Computed values

Within DFT (LDA), anti-Th3P4-type Bi3La4 is found to have a DOS within ~0.4 eV of EF of 0.966 states/eV per atom. CuZr2Se4 [Fd-3m] ((110) plane strained biaxially by +1%, remaining dimensions unchanged) was studied in GFN1-xTB (tight binding), where its DOS within ~0.4 eV of EF equals 0.871 states/eV per atom, its elastic strain energy equals 2.499 meV per atom and its direction-averaged in-plane stress σip (positive for tension) equals 1.478 GPa.